## Ca5Al (Cmmm)
r2SCAN results
formation energy from the elements: 0.0 eV/atom

## Nb6Mo5Si (Immm)
r2SCAN results
formation energy from the elements: -0.2 eV/atom

## orthorhombic F4 Li6 O1 (Cmcm)
r2SCAN results
formation energy from the elements: -2.8 eV/atom

## tetragonal Hf1 Pd9 Zr2 (P4/mmm)
r2SCAN results
formation energy from the elements: -0.8 eV/atom

## Pd9Sn2Sb (P4/mmm)
r2SCAN results
formation energy from the elements: -0.5 eV/atom

## triclinic Ag6 Al1 Ga2 (P$\bar{1}$)
r2SCAN results
formation energy from the elements: 0.0 eV/atom

## ZrMnSb2 (C2/m)
r2SCAN results
formation energy from the elements: -0.4 eV/atom

## orthorhombic Ir1 Ni1 Ru1 Ti1 (Pmmm)
r2SCAN results
formation energy from the elements: -0.5 eV/atom

## orthorhombic Cr1 Mn1 Ru1 (Imma)
r2SCAN results
formation energy from the elements: 0.2 eV/atom

## cubic Cu3 O4 Sr1 (Pm$\bar{3}$n)
r2SCAN results
formation energy from the elements: -1.3 eV/atom

## orthorhombic Au1 Eu1 Te3 Y1 (Cmcm)
r2SCAN+rVV10 results
formation energy from the elements: -1.4 eV/atom

## rhombohedral Cu1 La1 Ni2 (R3m)
r2SCAN results
formation energy from the elements: -0.2 eV/atom